First-principles data

Co-Pt-Ni compound Co₃Pt₃Ni in No. 160 | GAM | magnetic moment: 1.04 μB/atom
vanadium rhodium carbide V₂RhC in No. 160 | MACE-MPA-0 (machine-learned potential) | formation energy: -0.53 eV/atom
MnGa₂S₂Se₂ in No. 1, Sᵢ (q = 0) defect, 35 atoms/cell | DFT-HSE06 | calculated widest gap near the Fermi level: 2.384 eV | calculated gap between filled and empty levels: 2.384 eV | net spin moment of the cell: 25 μB | largest spin moment on one atom: 4.524 μB
GeBi₄STe₆ in No. 164, Sb_Bi defect (next to 6 Te), site fraction 1/12 | DFT-r2SCAN (remark: doubtful: it includes the strain energy of another functional's geometry) | substitution energy: 0.30 eV
CoPtCu2 in I4/mmm | DFT-r2SCAN | calculated band gap: 0.00 eV
V3P in Pm-3n | SevenNet-0 (machine-learned potential) | volume: 12.5 Å³/atom
scandium zinc nitride Sc₃ZnN in No. 167, (10-10) facet, 3.5 Å slab | DFT-r2SCAN | work function: 2.93 eV
platinum nickel oxide PtNiO₂ in No. 166 | N12 (remark: not the ground state) | density of states within about 0.2 eV of the Fermi level: 0.484 states/eV per atom | mean Fermi velocity: 3.578 10⁵ m/s | spin polarisation near the Fermi level: 64.74 % | largest spin moment on one atom: 0.823 μB
Chevrel-phase Mo₃Se₄, Te_Se defect (3-fold site), with 3.12% tellurium | HISS (remark: doubtful) | calculated gap between filled and empty levels: 0.155 eV
AlGaSbAs in No. 65 | DFT-HSE06 | formation energy: -0.31 eV/atom
RbAgInCl6 in C2 | MS0 | calculated band gap: 0.00 eV
Ti-Rh-Bi compound Ti₄RhBi₂ in No. 15, V_Ti (q = 0) defect, 28 atoms/cell | HISS (remark: doubtful: the average over energy may be far from the value at the Fermi level itself, and can even change the other way) | density of states within about 0.4 eV of the Fermi level: 0.539 states/eV per atom
Ta-Ti-Mo-Pt compound TaTiMoPt in No. 139 | EAM (force field) | transverse speed of sound in a polycrystal: 2.177 km/s | elastic Debye temperature: 284.9 K
Pd-Zn-In compound Pd₈ZnIn₂, thin (110)-oriented layer, ~12 Å thick, indexed on the ordered crystal's axes, outermost In replaced by Tl | DFT-r2SCAN | work function: 4.38 eV
Sr-Mg-Sn compound SrMg₆Sn₂ in No. 123 | BEEF-vdW | density of states within about 0.4 eV of the Fermi level: 0.375 states/eV per atom
Hf₂ZrS₄Se₂ in No. 164, Zr_Hf (q = 0) defect, relative to the pure elements, supercell of 36 atoms | rev-vdW-DF2 (remark: doubtful) | formation energy: 0.04 eV
Au2Ag in I4/mmm, (001) surface, 12.3 Å film | optB86b-vdW | work function: 5.20 eV
akimotoite (magnesium metasilicate) in No. 148, Ir_Si defect, site fraction 1/14 | DD-r2SCANH | calculated gap between filled and empty levels: 3.682 eV | net spin moment of the cell: 1 μB | largest spin moment on one atom: 0.767 μB
barium niobium molybdenum oxide Ba₂NbMoO₆ in No. 225 | SCAN+rVV10 | density of states within about 0.4 eV of the Fermi level: 0.143 states/eV per atom | spin polarisation near the Fermi level: 46.75 % | largest spin moment on one atom: 2.215 μB
Eu-Cu-Ga compound EuCuGa₃ in No. 107, (100) facet, 4.2 Å slab | HISS (remark: not the ground state; doubtful: it includes the strain energy of another functional's geometry) | surface energy: 1.04 J/m2
yttrium zinc nickel germanide YZnNiGe₂ in No. 119, Zr_Y defect, site fraction 1/5 | DFT-PBEsol | substitution energy: 1.06 eV
V3W2Mo3 in Immm, (100) surface, 6.1 Å film | DFT-PBEsol | surface energy: 3.63 J/m2
Ir-Ga-Al compound Ir₄Ga₃Al in No. 123, Hᵢ (q = 0) defect, relative to the pure elements, supercell of 32 atoms | DFT-PBEsol | formation energy: 0.92 eV
hafnium tungsten silicide HfWSi in No. 62, As_Si defect, site fraction 1/8 | DFT-PBEsol | substitution energy: 0.53 eV